{"compound": "willemite-II Si3N4", "space_group": "I-43d", "system": "O replacing N, substituted fraction x = 1/16", "method": "MACE-MPA-0 (machine-learned potential)", "ΔE_sub [eV]": -1.92}
{"compound": "alpha-quartz SiO2", "space_group": "P3221", "system": "F substituting for O, 1 in 18", "method": "PBEsol+D3(BJ)", "remark": "doubtful: it includes the strain energy of another functional's geometry", "ΔE_sub [eV]": 2.81}
{"compound": "ordered Ga0.5Al0.5P", "space_group": "R3m", "system": "As replacing P (next to 3 Al and 1 P), substituted fraction x = 1/14", "method": "DFT (r2SCAN)", "ΔE_sub [eV]": 0.30}
{"compound": "Ti3AlC2 MAX phase", "system": "Hf replacing Ti (3-fold site), substituted fraction x = 1/24", "method": "DFT-PBEsol", "ΔE_sub [eV]": 0.27}